Calculations on tris(acetylacetonato)iridium adsorbed on a full inhibitor layer of (dimethylamino)trimethylsilane (bound by SiMe3(NMe2) → SiC5H14N* + ½ H2; 1.9 per nm²), less one molecule per cell, on clean (0001) surface of ruthenium (cell footprint 1.57 nm², gas pressure set to 10 Pa) with transition-state theory on r2SCAN+rVV10 (remark: not checked against measurements; with estimated vibrations) yield a log10 of the equilibrium fractional coverage of the molecular (non-dissociated) precursor state at 250 °C, ignoring its reactions of -2.9. Calculations on (1-ethyl-1,4-cyclohexadiene)(ethylbenzene)ruthenium adsorbed on a full inhibitor layer of 3-hexyne (bound by hexyne → C6H9* + ½ H2; 2.7 per nm²) on clean (111) surface of copper (cell footprint 1.48 nm², gas pressure set to 10 Pa) with transition-state theory on rev-vdW-DF2//r2SCAN+rVV10 (remark: not checked against measurements; with estimated vibrations) yield a log10 of the equilibrium fractional coverage of the molecular (non-dissociated) precursor state at 250 °C, ignoring its reactions of -10.2. With transition-state theory on ωB97M-V//r2SCAN+rVV10, we obtain for bis(N,N'-diisopropylacetamidinato)manganese adsorbed on a full inhibitor layer of (dimethylamino)trimethylsilane (bound by SiMe3(NMe2) + H* → SiC3H9* + C2H7N; 2.8 per nm²), less one molecule per cell, on a-SiO₂ with an OH site density of 4.1 sites/nm² (cell footprint 1.45 nm², gas pressure set to 10 Pa) (remark: not checked against measurements; crowded by its periodic images; one patch of a glass that a learned potential made; the slab has a lower form; with estimated vibrations) a log10 of the equilibrium fractional coverage of the molecular (non-dissociated) precursor state at 250 °C, ignoring its reactions of -6.9. With transition-state theory on HSE06-D3(BJ)//r2SCAN+rVV10, we obtain for bis(ethylbenzene)molybdenum adsorbed on a-HfO₂ with an OH site density of 6.7 sites/nm² (cell footprint 1.19 nm², gas pressure set to 10 Pa) (remark: not checked against measurements; crowded by its periodic images; one patch of a glass that a learned potential made) a log10 of the equilibrium fractional coverage of the molecular (non-dissociated) precursor state at 250 °C, ignoring its reactions of 0.0. Calculations on bis(ethylcyclopentadienyl)ruthenium adsorbed on a full inhibitor layer of (dimethylamino)trimethylsilane (bound by SiMe3(NMe2) → SiC3H9* + C2H6N*; 1.2 per nm²), less one molecule per cell, on O-precovered W(110) (θ = 0.5 ML, threefold hollows, 2×1 structure) (cell footprint 1.70 nm², gas pressure set to 10 Pa) with transition-state theory on rev-vdW-DF2//r2SCAN+rVV10 (remark: not checked against measurements; with estimated vibrations) yield a log10 of the equilibrium fractional coverage of the molecular (non-dissociated) precursor state at 250 °C, ignoring its reactions of -5.5. With transition-state theory on optB88-vdW//r2SCAN+rVV10, we obtain for B2H6 adsorbed on Ge(100)-(2×1), with one H on each dimer atom (1.28 nm² cell, gas at 10 Pa) (remark: not checked against measurements) a log10 of the equilibrium fractional coverage of the molecular (non-dissociated) precursor state at 250 °C, ignoring its reactions of -8.1. Calculations on MoO2Cl2 adsorbed on a full inhibitor layer of p-toluidine (bound by toluidine → C7H8N* + ½ H2; 5.6 per nm²) on TiN(100) (clean surface) (cell footprint 1.78 nm², gas pressure set to 10 Pa) with transition-state theory on r2SCAN+rVV10 (remark: not checked against measurements; with estimated vibrations) yield a log10 of the equilibrium fractional coverage of the molecular (non-dissociated) precursor state at 400 °C, ignoring its reactions of -9.4. With transition-state theory on r2SCAN+rVV10, we obtain for bis(acetylacetonato)dicarbonylruthenium adsorbed on Si(100)-(2×1), with one H on each dimer atom (2.36 nm² cell, gas at 10 Pa) (remark: not checked against measurements) a log10 of the equilibrium fractional coverage of the molecular (non-dissociated) precursor state at 250 °C, ignoring its reactions of -10.0. With transition-state theory on rev-vdW-DF2//r2SCAN+rVV10, we obtain for diethylzinc adsorbed on a full inhibitor layer of aniline (bound by aniline + OH* → C6H6N* + H2O; 4.5 per nm²), less one molecule per cell, on a-Al₂O₃ with an OH site density of 7.2 sites/nm² (cell footprint 1.11 nm², gas pressure set to 10 Pa) (remark: not checked against measurements; crowded by its periodic images; one patch of a glass that a learned potential made; the slab has a lower form; with estimated vibrations) a log10 of the equilibrium fractional coverage of the molecular (non-dissociated) precursor state at 250 °C, ignoring its reactions of -9.1. With transition-state theory on optB88-vdW//r2SCAN+rVV10, we obtain for MoO2Cl2 adsorbed on a full inhibitor layer of butylphosphonic acid (bound by BuPO3H2 → PC4H10O3* + H*; 2.8 per nm²) on OH-terminated wz-CoO(0001), 5.7 bridge-bonded OH per nm², a model for cobalt's native oxide (cell footprint 1.40 nm², gas pressure set to 10 Pa) (remark: not checked against measurements; this method nearly closes the oxide's gap; with estimated vibrations) a log10 of the equilibrium fractional coverage of the molecular (non-dissociated) precursor state at 400 °C, ignoring its reactions of -5.4. Calculations on H2 adsorbed on MoO₂(acac)2-exposed amorphous Ta₂O₅ (4.7 OH·nm⁻²) carrying O-MoO₂(acac)* from reaction with O-H*, with Hacac released (cell footprint 1.27 nm², gas pressure set to 10 Pa) with transition-state theory on optB88-vdW//r2SCAN+rVV10 (remark: not checked against measurements; one patch of a glass that a learned potential made; the precursor's own reaction is doubtful; the reference surface relaxed to a lower form; the slab has a lower form) yield a log10 of the equilibrium fractional coverage of the molecular (non-dissociated) precursor state at 250 °C, ignoring its reactions of -7.6. Calculations on bis(ethylcyclopentadienyl)ruthenium adsorbed on a full inhibitor layer of pyridine (bound by pyridine → pyridine*; 1.9 per nm²), less one molecule per cell, on disordered RuO₂ on Ru(0001) with an OH density of 3.8 nm⁻² (ruthenium native-oxide model) (cell footprint 1.57 nm², gas pressure set to 10 Pa) with transition-state theory on r2SCAN+rVV10 (remark: not checked against measurements; one patch of a glass that a learned potential made; with estimated vibrations) yield a log10 of the equilibrium fractional coverage of the molecular (non-dissociated) precursor state at 250 °C, ignoring its reactions of -1.5.